At the the learned potential PET-OMATPES, at its own relaxed structure and not DFT's level, LaV2Ag in Pmma shows a volume in a learned potential, at its own relaxed structure of 20.99 Å³ per atom, a formation energy in a learned potential, at its own relaxed structures of -0.093 eV per atom and an energy above rivals in a learned potential, at its own relaxed structures of 46 meV per atom. At the r²SCAN level, Cu₂ZrGeO₆ in I4/mmm shows a largest atomic moment of 0.44 μB, a magnetisation of 0.01 T, a size of the spin polarisation at Fermi level of 20 % and a lead of parallel spins over the best other order of -48 meV per magnetic atom.